With HSE06 ΔSCF on r2SCAN+rVV10 geometries, we obtain for a Br atom (bonded to Hf of the surface) of reacted HBr (split into Br (on Hf) and H (on O)) on monoclinic HfO2(001) after fluorination, with 7.6 F atoms/nm² in bridge sites (adsorbed at a surface density of 0.95 × 10¹⁴ per cm²) (remark: its lab check passed, but had no case like this; one of several forms of this termination; the surface is metastable, as it has a lower form; other products may be lower) a Br 3d5/2 binding energy (referenced to the vacuum level of the adsorbate-free surface, calibrated to one measured line) of 73.94 eV. With HSE06 ΔSCF on r2SCAN+rVV10 geometries, we obtain for a Br atom (in Br3Ti; bonded to Ti; one of 2 alike) of the adsorbed product of the step O-H* + TiBr4 → O-TiBr3* + HBr on hydroxylated anatase TiO2(001), with 4.7 terminal OH per nm² (coverage 0.78 per nm²) (remark: its lab check passed, but had no case like this; the real surface's full reconstruction is left out; the product may have lower forms) a Br 3d5/2 binding energy (referenced to the vacuum level of the adsorbate-free surface, calibrated to one measured line) of 74.05 eV.